{"formula": "FeRu3Al12", "sg": "Amm2", "case": "-0.75% biaxial strain in the (001) plane", "xc": "HSE", "computed energy band gap [eV]": 0.39}
{"formula": "Zr4VMo5Ir2", "sg": "Amm2", "xc": "r²SCAN", "longest center-to-vertex distance in the Zr coordination polyhedron [angstrom]": 3.462}
{"formula": "Fe3As2O8", "sg": "P-1", "case": "-1% biaxial strain in the (001) plane", "xc": "HSE", "maximum spin magnetic moment on a single atom [μ_B]": 3.540, "energy relative to the unstrained structure [meV/atom]": 1.405, "average of the two in-plane principal stresses (tension taken as positive) [GPa]": -1.639}
{"formula": "Ba2TlSbO6", "sg": "R-3", "xc": "AM05", "average volume per atom [Å³ per atom]": 14.9}
{"formula": "Ga₇NP₃As₃", "sg": "R3m, No. 160", "case": "at 4.5 GPa", "xc": "HSE", "computed energy band gap [eV]": 0.00}
{"formula": "Zr2Nb2B3", "sg": "C2/m", "xc": "PET-OMat-S (machine-learned potential)", "remark": "without LO-TO splitting", "top zone-centre optical mode [cm^-1]": 596}
{"formula": "NiCrGe", "sg": "P6₃/mmc, No. 194", "xc": "GGA-PBEsol", "remark": "not the ground state", "formation energy per atom [eV atom⁻¹]": -0.17}
{"formula": "Al₂Ga₄Ca₃", "sg": "C2/m, No. 12", "xc": "SOGGA11", "formation energy per atom [eV atom⁻¹]": -0.53}